Simulation summary

PBEsol+DMFT run on silver iron disulfide (P63/mmc, no. 194) finished: maximum dynamically screened moment of a d shell in the paramagnetic state = 0.952 μB, largest instantaneous d-shell magnetic moment = 1.674 μB, m*/m_band = 2.938
r2SCAN meta-GGA run on Ti5Zn2 (C2/m, no. 12) finished: density = 5.466 g/cm3, avg. NN distance rNN = 2.760 angstrom, lattice parameter along the a axis = 9.347 angstrom, unit-cell parameter b = 3.801 angstrom, c-axis length = 6.375 angstrom, conventional unit cell angle β = 96.94 deg